Computed values

PBEsol+DMFT predicts that the (11-20) surface of Ti2CoNi2Si4 (space group P3m1) (5.8 Å film) has a largest long-lived d-shell local moment in the paramagnetic state of 0.241 μ_B, a largest instantaneous d-shell magnetic moment of 1.638 μ_B and a QP mass enhancement of 1.182.

r2SCAN gives a neutral S-on-W antisite (next to 6 S) in WSTe (space group P-6m2) (24-atom cell, from the pure elements) (remark: doubtful: it includes the strain energy of another functional's geometry) a formation energy E_f of 5.0 eV.

r2SCAN predicts that a neutral lithium vacancy defect in RbLiWO₄ (space group I4̄) (28-atom supercell, referenced to the pure elements) has a formation energy E_f of 6.1 eV.

SCAN+rVV10 predicts that TaS2 (space group R-3m) has a mean density of states in a window of roughly ±0.4 eV centred on EF of 0.432 states/eV per atom.

r2SCAN+rVV10 gives a neutral cobalt vacancy defect (site 2 of 3) in Co₃Ni₄Al₇ (space group Pm) (28-atom supercell, referenced to the pure elements) a formation energy E_f of 1.0 eV.

HSE06 gives the (110) surface plane of Zr₄Zn₃Al (space group P4/mmm) (4.3 Å thick layer) a vacuum work function of 3.5 eV.

r2SCAN+SOC gives hafnium incorporated on the titanium sublattice (site 2 of 2) in Ti₂AgAl₃ (space group P3m1) (substituted fraction x = 1/8) a mean density of states in a window of roughly ±0.4 eV centred on EF of 0.628 states/eV per atom.

HSE06 predicts that the (010) surface of NbVMo2B4 (space group Amm2) (7.9 Å film) (remark: doubtful: it includes the strain energy of another functional's geometry) has a surface energy of 4.3 J m-2.

PBEsol gives Cu substituting for Fe in FeSi2 (space group P4/mmm) (1 in 8) a mean density of states in a window of roughly ±0.4 eV centred on EF of 0.400 states/eV per atom, a degree of spin polarisation around EF of 8.01 %, a total spin magnetic moment of the cell of 0.781 μ_B and a highest spin moment of any atom of 0.147 μ_B.

r2SCAN gives In₄NP₂As (space group P1) a cell parameter a of 4.042 Å, a cell parameter along the b axis of 7.019 Å and a cell length c of 7.029 Å.

r2SCAN+rVV10 gives Au3Sn2Bi2 (space group C2/m) a mean density of states in a window of roughly ±0.4 eV centred on EF of 0.374 states/eV per atom.

HSE12s predicts that Gd₂CoAl₄Ge₂ (space group I4/mmm) has a mean density of states in a window of roughly ±0.2 eV centred on EF of 0.211 states/eV per atom, a degree of spin polarisation around EF of -3.74 % and a highest spin moment of any atom of 7.135 μ_B.

TASK predicts that Zr₂RuZn (space group P4/mmm) (remark: doubtful) has an avg. Fermi velocity vF of 3.800 10⁵ m/s.

PBEsol+D3(BJ) gives a neutral aluminum-on-antimony antisite (6-fold site) in In₅AlAs₃Sb₃ (space group Amm2) (24-atom supercell) a mean density of states in a window of roughly ±0.4 eV centred on EF of 0.407 states/eV per atom.

r2SCAN predicts that a neutral silicon-on-gold antisite in BaAuIn₂Si (space group I4mm) (25-atom supercell, referenced to the pure elements) has a formation energy E_f of 1.5 eV.

HSEsol gives P substituting for C in Ti2C (space group Fd-3m) (12.5% P) a mean density of states in a window of roughly ±0.4 eV centred on EF of 0.350 states/eV per atom.

MACE-MPA-0 (machine-learned potential) gives a neutral carbon interstitial defect in AgCu₉ (space group Cmmm) (50-atom cell, Cu-rich growth conditions) a formation energy E_f of 2.3 eV.

HSE06 predicts that the (010) surface plane of Rb₂AgCl₇ (space group C2/m) (10.3 Å thick layer) has an average nearest-neighbor distance of 2.501 Å, a slab thickness between the outermost nuclei of 10.30 Å and a minimum distance between any two atoms of 2.276 Å.

AM05 predicts that a neutral Ge interstitial in Nb5Ge3 (space group P63/mcm) (32-atom cell, Ge-rich) (remark: doubtful: it includes the strain energy of another functional's geometry) has a formation energy E_f of -1.2 eV.

mBEEF predicts that ordered In₀.₂₅Al₀.₇₅P (space group Cm) has a calculated Eg of 2.2 eV.

PBEsol gives ordered In₀.₂₅Ga₀.₇₅ (space group I4/mmm) a lowest q = 0 optical phonon frequency ν_opt (minus sign if imaginary) of 24.22 1/cm.

rev-vdW-DF2 predicts that the (101̄1) surface plane of MgRh₂Bi₄ (space group R3̄m) (11.6 Å thick layer) has a vacuum work function of 4.2 eV.

r2SCAN predicts that a neutral lithium interstitial defect in scheelite-type LuPO₄ (24-atom supercell, referenced to the pure elements) has a formation energy E_f of 3.1 eV.

PBEsol gives rhodium incorporated on the palladium sublattice in PdCoO₂ delafossite (Rh doping level: 14.3%) a mean density of states in a window of roughly ±0.4 eV centred on EF of 0.400 states/eV per atom.

r2SCAN predicts that a neutral gold vacancy defect (7-fold site) in SrAu₃Sn₃ (space group Pmmn) (28-atom supercell) has an average outward displacement of the defect's nearest neighbors of -0.121 Å and a largest displacement magnitude among host-lattice atoms of 0.161 Å.

HSE06 gives Ag₃Al₂GaS₆ (space group P31m) a G_Hill of 31.05 GPa, an E_VRH of 82.41 GPa, a ΔE_mix vs. P3m1 AgAlS₂ and P3m1 AgGaS₂ of 1.094 meV atom⁻¹, a Poisson's ratio (Voigt–Reuss–Hill average) of 0.327, a longitudinal wave speed cL in a polycrystal of 5.028 km s⁻¹ and a transverse sound velocity vt of the polycrystalline aggregate of 2.550 km s⁻¹.

r2SCAN+rVV10 predicts that tungsten incorporated on the indium sublattice in InGaO₃ II (substituted fraction x = 1/8) (remark: doubtful: the moment doesn't fit the electron count, so bands are partly filled on this k-mesh) has a total spin magnetic moment of the cell of 2.854 μ_B and a highest spin moment of any atom of 2.129 μ_B.

PBEsol gives a neutral hydrogen interstitial defect in Ag₄CuIn (space group Cm) (36-atom supercell, referenced to the pure elements) a formation energy E_f of 0.3 eV.

HSE06 gives the (110) surface plane of MnPtCuAl (space group F4̄3m) (8.5 Å thick layer) a vacuum work function of 4.5 eV.

rev-vdW-DF2 predicts that LaRhGa₄SiGe (space group P4mm) (remark: doubtful: it includes the strain energy of another functional's geometry) has a ΔE_mix vs. P4/mmm LaRhGa₄Si₂ and P4/mmm LaRhGa₄Ge₂ of 3.048 meV atom⁻¹.

r2SCAN+SOC predicts that arsenic incorporated on the phosphorus sublattice (site 2 of 4) in In₅AlP₄Sb₂ (space group P1) (substituted fraction x = 1/8) has an energy of substitution of 0.0 eV.

r2SCAN predicts that arsenic incorporated on the magnesium sublattice in akimotoite (MgSiO₃) (space group R3̄) (substituted fraction x = 1/8) has an energy of substitution of 9.3 eV.